According to transition-state theory on optB88-vdW//r2SCAN+rVV10, the reaction C4H4N* + H2O → pyrrole + OH* at a full inhibitor layer of pyrrole (bound by pyrrole + OH* → C4H4N* + H2O; 3.3 per nm²) on amorphous HfO$_{2}$ with 6.7 OH per 100 Å² of surface (1.19 nm² periodic slab, gas held at 10 Pa) (remark: r2SCAN+rVV10 missed its lab check on layers' densities and losses; a higher saddle may lie on the way; one patch of a glass that a learned potential made) has an Arrhenius activation energy of the reaction from the adsorbed state at 250 °C of 0.58 eV, a lg(k/s⁻¹) for the reaction starting from the adsorbed state, 250 °C of 6.4, a log10 of the rate constant of the reverse reaction in s⁻¹ at 250 °C of 4.3 and a log10 of the probability of reaction per gas-surface collision at 250 °C of -1.3.